Al1 Pd1 Zr2 (space group P4/mmm) by MACE-MPA-0 (machine-learned potential) → bulk modulus 115 GPa
V4InGaC2 (space group P-6m2) by PET-OMat-S (machine-learned potential) → bulk modulus 152 GPa